Calculated properties

Sc₂VC₂ in C2/c, (110)-oriented surface, 9.1 Å thin film | DFT (PBEsol) | density of states within about 0.2 eV of the Fermi level: 0.723 states/eV per atom
Ni₂In₂Bi in P3m1, (112̄0)-oriented surface, 6.6 Å thin film | HSE06 hybrid DFT | density of states within about 0.2 eV of the Fermi level: 0.331 states/eV per atom
ScPtNiGa in P6₃mc, (101̄0)-oriented surface, 7.2 Å thin film | HSE06 hybrid DFT | density of states within about 0.2 eV of the Fermi level: 0.450 states/eV per atom
LaPdZn₂Si in Imm2, (100)-oriented surface, 8.5 Å thin film | rev-vdW-DF2 | density of states within about 0.2 eV of the Fermi level: 0.506 states/eV per atom